When a hydrogen atom occupying a carbon lattice site in 4H-carborundum (Wyckoff site 2a, coordination number 4 with Si ligands, mean distance 1.89 Å, each chemical potential equal to the energy per atom of the pure element) is calculated with rev-vdW-DF2 with HSE06 band edges (remark: not checked against measurements), the ΔH$_{f}$ (E$_{F}$ = E$_{VBM}$ + E$_{g}$/2) is 4.13 eV and the equilibrium charge state for a mid-gap Fermi level is 1 e.
We ran transition-state theory on r²SCAN+rVV10 on the reaction Hf(NEtMe)4 → Hf(NEtMe)3* + NEtMe* (Hf(NEtMe)4 = tetrakis(ethylmethylamido)hafnium) at a full inhibitor layer of butanethiol (bound by BuSH → C4H9S* + ½ H2; 5.7 per nm²) on bare Ru(0001) (1.57 nm² cell, gas at 10 Pa) (remark: not checked against measurements; a surface atom is drawn up, over an unknown barrier; from a constrained structure, not a true saddle; the final products' energy is unknown; the top may be a constrained point on the way into the layer; with estimated vibrations) and found that its log10(r$_{net}$ / s⁻¹) per site at 150 °C, competing reactions neglected is -91.2, its log10(r$_{net}$ / s⁻¹) per site at 250 °C, competing reactions neglected is -75.1 and its log10(r$_{net}$ / s⁻¹) per site at 350 °C, competing reactions neglected is -64.2.
When the vapor-phase elimination of atomic F from WOF$_{4}$ to give WOF$_{3}$ is calculated with r²SCAN-D4//ωB97X-D3(BJ) (remark: not checked against measurements), the bond dissociation energy D_0 is 5.75 eV.
We ran PBEsol on a vacancy of S next to interstitial H in 2H-WS2 (P63/mmc) (2H polytype, at the measured lattice, charge +1, C3v symmetry, local vibrational mode: the highest of 2) and found that its harmonic vibrational frequency is 1070 1/cm.
When a Si atom (bonded to 3 Si at 2.37 to 2.38 Å; 0.0 Å from the defect's centre; 0.3 Å into the Si from the interface) at a Si dangling bond (backed by three Si, a centre of the Pb family) (charge -1; 0.3 Å into the Si from the interface) in a stack of SiO2 on Si(111) is calculated with PBEsol ΔSCF on HSE06 geometries (remark: atoms' shifts narrowly missed their lab check; one small model of the interface; the frozen core made Si's shifts 12% too large in test molecules), the Si 2p chemical shift relative to the same atom in the absence of the defect is -1.31 eV, the ΔE$_{B}$^initial(Si 2p) vs. the same atom without the defect is -1.07 eV and the contribution of final-state screening to the silicon 2p XPS shift compared with the same atom without the defect is -0.24 eV.
We ran RPBE on the oxygen interstitial in rhodium monosilicide (RhSi) (P2$_{1}$3) (remark: not checked against measurements) and found that its formation energy relative to the most stable O site in the extreme Rh-rich limit, where a native defect has zero formation energy is 1.15 eV, its formation energy relative to the most stable O site in the extreme Si-rich limit, where a native defect has zero formation energy is 1.71 eV and its formation energy relative to the most stable O site, at the midpoint of the chemical potential range is 0.72 eV.
We ran r²SCAN+rVV10 on the hydroxylated ($\bar{1}$11) surface of monoclinic HfO$_{2}$ (2.3 μ1-OH and 2.3 bridging OH per nm²) with 4.6 HF per nm² adsorbed (surface area of 1.31 nm² per cell) (remark: a rebuilt layer, which a real surface needn't reach) and found that its back bonds broken per computational cell is 3.
We ran ωB97X-D3(BJ) on the transition state for the gas-phase protolysis reaction HfF$_{4}$ + HCOOH → Hf(HCOO)F$_{3}$ + HF (singlet reaction channel) and found that its interatomic distance R(Hf-F) of the cleaving bond is 2.31 Å, its Mayer bond order of the breaking Hf–F bond is 0.31, its interatomic distance R(H-O) of the cleaving bond is 1.52 Å, its Mayer bond order of the breaking H–O bond is 0.16, its Hf···O separation in the nascent bond is 2.16 Å and its Mayer bond index for the forming Hf-O bond is 0.75.
We ran transition-state theory with Eckart tunneling on ωB97M-V//ωB97X-D3(BJ) on the gas-phase reaction WF6 + Si(NH2)4 → W(NHSi(NH2)3)F5 + HF (second reactant: a molecular model of an amino group; surface modeled: silicon nitride) (remark: not checked against measurements; another of the model's groups binds in the highest saddle, which may lie too low) and found that its log10 of the bimolecular rate constant in cm³/(molecule·s) at 100 °C (high-pressure limit) is -24.5, its log10 of the bimolecular rate constant in cm³/(molecule·s) at 200 °C (high-pressure limit) is -22.7, its log10 of the bimolecular rate constant in cm³/(molecule·s) at 300 °C (high-pressure limit) is -21.4 and its log10 of the bimolecular rate constant in cm³/(molecule·s) at 400 °C (high-pressure limit) is -20.5.
We ran r²SCAN+rVV10//rev-vdW-DF2 on IrH(PF$_{3}$)$_{2}$(ads) → Ir(PF$_{3}$)$_{2}$(ads) + H(ads) on IrAl(110) with mixed Al/Ir termination (remark: the same calculation in rev-vdW-DF2 missed its lab check) and found that its activation energy from the adsorbed reactant is 0.03 eV.
We ran CCSD(T)//ωB97X-D3(BJ) on the gas-phase ion-pair formation e⁻ + Nb(OMe)2 → Nb(OMe)⁺ + OCH3⁻ + e⁻ (remark: not checked against measurements) and found that its E$_{th}$ (thermochemical, 0 K) is 9.89 eV.
We ran r2SCAN on vacancy-compensated La-doped Pca2₁ ZrO$_{2}$, La on 6.25% of cation sites and vacancies on 1.56% of O sites ((111) film, -2% biaxial strain, Zr$_{30}$La$_{2}$O$_{63}$ SQS cell, single domain, axis 1 = long axis, axis 3 ∥ P (fluorite reference)) (remark: not checked against measurements) and found that its piezoelectric constant e$_{33}$ is -1.55 C/m², its piezoelectric constant e$_{31}$ is -1.23 C/m², its piezoelectric constant e$_{32}$ is -1.97 C/m², its piezoelectric constant e$_{15}$ is -0.11 C/m² and its piezoelectric constant e$_{24}$ is 0.74 C/m².
We ran r2SCAN on an O atom (bonded to 2 In and 1 Zn; 3.77 Å from the defect) at an O vacancy (charge +2; the missing O was bonded to 1 In, 1 Ga and 1 Zn; nearest metals Ga at 2.1 Å, In at 2.5 Å, Zn at 2.5 Å, In at 3.3 Å and Ga at 3.4 Å) in amorphous InGaZnO$_{4}$ with a low mass density of 4.75 g cm⁻³ (remark: such values missed their lab check; a learned potential made the glass) and found that its electric quadrupole coupling constant C_Q of the O-17 nucleus is 4.73 MHz and its EFG asymmetry parameter η is 0.35.
When an O atom (neighbours Ga at 1.82 Å (which has 4 O), Zn at 1.88 Å (4 O), Zn at 2.01 Å (4 O), Ga at 2.22 Å (5 O); 3.53 Å from the defect) at an O vacancy (charge +2; the missing O was bonded to 2 In and 2 Zn; nearest metals Zn at 1.8 Å, Zn at 2.1 Å, In at 2.3 Å, In at 2.7 Å and Ga at 3.3 Å) in amorphous In-Ga-Zn oxide (In:Ga:Zn = 2:1:1) (1 eV broadening, energy scale calibrated to ZnO's measured peak) is calculated with r²SCAN with a full core hole (remark: such values missed their lab check; a learned potential made the glass; includes a lasting rearrangement of the glass), the O K-edge XANES onset energy at σ = 0.25 Mb is 532.82 eV, the E$_{centroid}$ (O K-edge XAS, 528–548 eV) is 538.85 eV, the O K-edge NEXAFS peak position (1st of 3) is 535.7 eV, the absorption peak position E$_{peak}$ at the O K edge (peak 2 of 3) is 537.3 eV and the O K-edge XANES peak position (peak 3 of 3) is 544.5 eV.
We ran transition-state theory on r²SCAN+rVV10 on tetraisopropoxohafnium adsorbed on bare W(110) (1.48 nm² cell) and found that its Arrhenius E$_{des}$ for intact molecular desorption at 250 °C is 4.01 eV, its log10 of the prefactor of molecular desorption in s⁻¹ at 250 °C is 23.0, its base-10 logarithm of the rate constant for desorption of the intact molecule in s⁻¹ at 150 °C is -24.8, its base-10 logarithm of the rate constant for desorption of the intact molecule in s⁻¹ at 250 °C is -15.6, its base-10 logarithm of the rate constant for desorption of the intact molecule in s⁻¹ at 350 °C is -9.5 and its base-10 logarithm of the rate constant for desorption of the intact molecule in s⁻¹ at 450 °C is -5.0.
We ran r²SCAN with HSE06 band edges + a polaron self-interaction correction on a carbon atom occupying a hafnium lattice site in ordered Hf$_{0.5}$Zr$_{0.5}$O$_{2}$ (Cmmm) (remark: the host's gap may be too narrow; the carriers probably lie mostly on the host's atoms) and found that its (+1/0) thermodynamic transition level above the valence band edge is 0.79 eV and its donor ionization energy (+1/0) is 4.51 eV.
We ran a collision-limit estimate on ωB97M(2)//PBE0-D3(BJ) on the gas-phase reaction AlCl3(NH2Me) → AlCl3 + MeNH2 (remark: not checked against measurements) and found that its upper bound on log10(k∞/s⁻¹) at 200 °C is -1.1, its upper bound on log10(k∞/s⁻¹) at 300 °C is 2.2 and its upper bound on log10(k∞/s⁻¹) at 400 °C is 4.5.
We ran PBEsol on rutile-type TiO$_{2}$ (epitaxial (111) film fully strained on WO$_{2}$, C2/c phase) (remark: not checked against measurements) and found that its strain-induced energy change ΔE from the zero-stress state is 77.6 meV per formula unit, its mean of the two in-plane principal stresses (tension taken as positive) is 6.7 GPa, its in-plane misfit strain from the basal lattice constant (tensile positive) is 6.46 % and its c-parameter misfit strain imposed on the film plane (+ tensile, − compressive) is -5.80 %.
We ran r²SCAN + Boltzmann transport with a constant mean free path on delta-tantalum(III) nitride (relaxed using the r2SCAN functional) (remark: this method missed its lab check; the lattice has imaginary phonons at 295 K in one or more functionals) and found that its ordinary R$_{H}$ at 295 K (low-field limit, negative if electron-like) is -0.457 ×10⁻¹⁰ m³/C.
We ran r²SCAN+rVV10 on the etch step (*N)2TiF2 + HF(g) → (*N)TiF3 + *NH (HF breaking the Ti-N back bond; once the site has reacted with 1 HF; Ti in place of the reacting Si atom; the site also has a dative bond to *NH2) on (0001) face of beta-Si$_{3}$N$_{4}$ carrying 6.0 NH$_{2}$ and 6.0 NH groups per square nanometer (simulation cell of 1.50 nm²) (remark: not checked against measurements; a lower adsorbed state, with the proton already passed, may exist) and found that its binding energy of the reactant to the surface (negative if bound) is -0.73 eV.
We ran r2SCAN on a Zn atom (bonded to 4 O; 3.48 Å from the defect) at an O vacancy (charge 0; the missing O was bonded to 2 In and 2 Zn; nearest metals In at 2.0 Å, Zn at 2.0 Å, Zn at 2.1 Å, In at 2.4 Å and Zn at 3.4 Å) in In-Zn-O in the amorphous phase (In:Zn at. ratio 1:2) (remark: not checked against measurements; a learned potential made the glass; it may ionize in a larger cell; with the core hole its sign may differ) and found that its initial-state Zn 1s core-level binding energy shift relative to the Zn average in the defect-free film is -0.33 eV and its initial-state chemical shift of the Zn 1s XPS binding energy from the same atom's defect-free value is 0.09 eV.
We ran r²SCAN ΔSCF on r²SCAN+rVV10 geometries on an N atom (in C3H10NOSi; bonded to 2 C and Si; accepting an H bond from O) of the adsorbed product of the step O-SiMe2(NMe2)* + H2O → O-SiMe(NMe2)(OH)* + CH4 (earlier: SiMe2(NMe2)2 binds at O-H and loses NMe2 as HNMe2) on α-cristobalite SiO2(101) with 4.9 single silanols per nm² (coverage 0.61 per nm²) (remark: its lab check passed, but had no case like this; the product may have lower forms) and found that its N 1s BE (vs. E$_{vac}$ of the adsorbate-free surface, one-point calibration to experiment) is 404.25 eV.
We ran r²SCAN+rVV10//rev-vdW-DF2 on HCl/Al$_{3}$Sc(111) with mixed Al/Sc termination (remark: the same calculation in rev-vdW-DF2 missed its lab check on binding energies; some starts fell apart, so it may be short-lived) and found that its harmonic-oscillator adsorption free energy at 10 Pa, 200 °C is 0.52 eV, its harmonic-oscillator adsorption free energy at 10 Pa, 300 °C is 0.70 eV and its harmonic-oscillator adsorption free energy at 10 Pa, 400 °C is 0.88 eV.
When the gas-phase dissociative electron attachment e⁻ + BCl2(OPh) → BCl(OPh) + Cl⁻ is calculated with PBE0-D3(BJ)//ωB97X-D3(BJ) (remark: not checked against measurements), the E$_{th}$ (thermochemical, 0 K) is 1.54 eV.